Computed values

## RbInO2 (space group R-3m)
r2SCAN meta-GGA results
volume per atom: 15.6 Å³/atom

## GaIn5P4Sb2 (space group C222, No. 21), under uniaxial strain of +1% in the [010] direction, other dimensions fixed
r2SCAN meta-GGA results
remark: without LO-TO splitting
highest phonon wavenumber at q = 0 (without LO–TO splitting): 323 1/cm